First-principles data

Crystal, Symmetry, System, Method, Result
Y2Cu2Ga, C2/c, "(010) surface, 8.1 Å film", DFT (r2SCAN), mean nearest-neighbor separation 2.617 Å; slab thickness between the outermost nuclei 6.848 Å; min. internuclear distance 2.407 Å
Al2FeSc, P4/mmm, "neutral Fe vacancy, 32-atom host supercell", DFT-PBEsol, average displacement of first-nearest-neighbor atoms away from the defect site -0.054 Å; greatest distance moved by any host atom 0.101 Å
Mo3VNb (0 0 1) surface, Cmcm, 8.8 Å thick film, DFT (r2SCAN), density of electronic states g(E) within roughly 0.2 eV on either side of the Fermi level 0.714 states/eV per atom
Al6CoRh2Ru3 (0 0 1) surface, Immm, 18.8 Å thick film, DFT-PBEsol, work function Φ 4.80 eV
GaInPd9Ta, I4/mmm, -, DFT-PBEsol, volume 15.0 Å^3/atom
GaZnPdRh, F-43m, -, DFT (r2SCAN), E_f -0.63 eV atom⁻¹
FeZr6Si2, P31m, -, DFT-PBEsol, density of electronic states g(E) within roughly 0.4 eV on either side of the Fermi level 1.009 states/eV per atom
CdMg2ZnTe4, Pmm2, -, DFT (r2SCAN), effective mass of electrons 0.16 m₀